{"formula": "InZnCa", "sg": "P6̄2m", "case": "(101̄0) facet, thickness t = 18.8 Å", "xc": "PBEsol", "work function Φ [eV]": 3.06}
{"formula": "CdTlSbCl₆", "sg": "P312", "xc": "HSEsol", "calculated direct band gap [eV]": 3.836}